Calculated properties

r2SCAN+rVV10//rev-vdW-DF2 run on oxygen adatom on the (10-15) face of ruthenium with a pre-existing C5H5 adlayer of 1.8 rings per nm², cell cross-section 1.69 nm^2 (remark: the same calculation in rev-vdW-DF2 missed its lab check on clean surfaces) finished: ΔE_form (ref. H2O(g) and H2(g)) = -0.95 eV